Calculated properties

a-InGaZnO4 (cooling rate 270 K/ps), O atom (bonded to 1 Ga and 2 Zn; 3.60 Å from the defect) at interstitial H (charge +1; as a hydroxyl; nearest metals Ga at 2.5 Å, Ga at 2.6 Å, Ga at 2.7 Å, In at 2.8 Å and Zn at 2.8 Å)
functional: HSE06 on r2SCAN geometries
remark: such values missed their lab check; a learned potential made the glass
¹⁷O quadrupolar coupling constant C_Q: 4.11 MHz

In2O3 with an amorphous structure, O atom (neighbours In at 2.07 Å (which has 6 O), In at 2.09 Å (5 O), In at 2.11 Å (5 O); 2.71 Å from the defect) at interstitial H (charge -1; as H on metal; nearest metals In at 2.0 Å, In at 2.0 Å, In at 2.6 Å, In at 2.8 Å and In at 3.4 Å)
functional: r2SCAN meta-GGA
remark: such values missed their lab check; a learned potential made the glass; usually not the lowest form at this charge
¹⁷O quadrupolar coupling constant C_Q: 4.58 MHz
EFG asymmetry parameter η: 0.78

a-InGaZnO (In:Ga:Zn = 2:1:2), O atom (bonded to 1 In, 1 Ga and 1 Zn; 3.13 Å from the defect) at an O vacancy (charge 0; the missing O was bonded to 1 In, 1 Ga and 2 Zn; nearest metals Zn at 1.6 Å, Ga at 1.8 Å, Zn at 1.8 Å, In at 2.9 Å and Zn at 3.4 Å)
functional: HSE06 on r2SCAN geometries
remark: such values missed their lab check; a learned potential made the glass
¹⁷O quadrupolar coupling constant C_Q: 4.58 MHz